Simulation summary

compound	space group	theory	volume [Å³/atom]
Ti2Mo5	R-3m, no. 166	EAM (force field)	16.1